Rh(CH₂CHCH₂)₃ adsorbed on the Rh(111) surface; detailed balance with unit sticking on r²SCAN+rVV10//rev-vdW-DF2 (remark: the same calculation in rev-vdW-DF2 missed its lab check on binding energies; the slab's lower magnetic state isn't used); log10 k_des (s⁻¹) at 200 °C -7.0; log10 k_des (s⁻¹) at 300 °C -2.7; log10 k_des (s⁻¹) at 400 °C 0.2
(CH₃)₂NNH₂(a) → CH₃N(CH₂)NH₂(a) + H(a) on Ru(0001) precovered with 1.3 2,3-dimethylbutadiene/nm², 1.59 nm² cell, dmbd: 2,3-dimethylbutadiene; harmonic transition-state theory on r²SCAN+rVV10//rev-vdW-DF2 (remark: the same calculation in rev-vdW-DF2 missed its lab check on clean surfaces' barriers; any barrier to entering the layer is left out; may be too fast, as any rise to the separated fragments isn't counted); log10(reaction probability per collision from the gas) at 300 °C, site blocking by the layer ignored 0.0
an N dangling bond (backed by three Ga) with Se in place of the N near the interface of SiO2 on the polar faces of GaN, 1.1 Å into the GaN from interface 2, the N face, (000-1), of GaN against SiO2; HSE06 hybrid DFT (remark: one site in one model; its depth differs with its charge); net spin moment of the cell at charge +2 0.00 μ_B; nearest-neighbour distance of the Se atom (Se–O), q = +2 1.860 Å; IAO charge of the Se atom, charge state +2 0.49 e
amorphous SiO₂ with a surface fluorine density of 4.1 nm⁻², C atom (bonded to 3 H and N; one of 3 alike) of intact adsorbed NMe3, θ = 0.69 nm⁻²; HSE06 ΔSCF on r²SCAN+rVV10 geometries (remark: not checked against measurements; one small patch, and a learned potential made the glass; the surface is metastable, as it has a lower form); core-level C 1s binding-energy shift (relative to C bonded to 3 H and N in gaseous NMe3) 1.05 eV
amorphous Ga-Zn oxide (Ga:Zn = 1:1), O atom (neighbours Ga at 1.80 Å (which has 4 O), Ga at 1.88 Å (4 O), Zn at 1.95 Å (5 O)), defect-free, quenched sample 4, 1 eV broadening, energy scale calibrated to ZnO's measured peak; r²SCAN with half a core hole (remark: such values missed their lab check; a learned potential made the glass); E_onset (O K-edge, σ = 0.25 Mb) 532.89 eV; O K-edge XAS centroid (528–548 eV) 539.42 eV; energy position of peak 1 of 4 in the O K-edge X-ray absorption near-edge structure 535.4 eV; hν at the 2nd of 4 O K-edge absorption maxima 537.2 eV; energy of the 3rd of 4 absorption maxima at the oxygen K edge 539.3 eV; O K-edge XANES peak energy (peak 4 of 4) 542.8 eV
MoOCl₄(g) + 7 SiHCl₃(g) = MoSi₂(s) + 4 SiCl₄(g) + SiCl₃OH(g) + 6 HCl(g); ωB97M(2) with measured sublimation enthalpies and rev-vdW-DF2's formation energy of the solid (remark: the same calculation in ωB97M-V missed its lab check); ΔH_rxn(298 K) -1.38 eV
hydroxylated bixbyite In2O3(111), with 3.4 bridging OH per nm², Cl atom (bonded to 2 In of the surface) of reacted SiMe3Cl (split into C3H9Si (on O) and Cl (on In)), coverage 0.56 per nm²; r²SCAN ΔSCF on r²SCAN+rVV10 geometries (remark: not checked against measurements; other products may be lower); ΔBE(Cl 2p3/2) relative to gas-phase (CH3)3SiCl (Cl bonded to Si) -2.96 eV; initial-state part of the Cl 2p3/2 shift (relative to Cl bonded to Si in gaseous SiMe3Cl) -1.09 eV; final-state (screening) part of the Cl 2p3/2 shift (relative to Cl bonded to Si in gaseous SiMe3Cl) -1.87 eV
clean wurtzite ZnO(10-10) surface, reaction N2H4 → NHNH2* + H* (dissociative adsorption), A = 1.34 nm² per surface cell; r²SCAN+rVV10 (remark: this method missed its lab check on barriers; a lower path may exist); energy barrier measured from the adsorbed state 0.70 eV; ETS relative to separated reactants -1.28 eV; reverse barrier 0.44 eV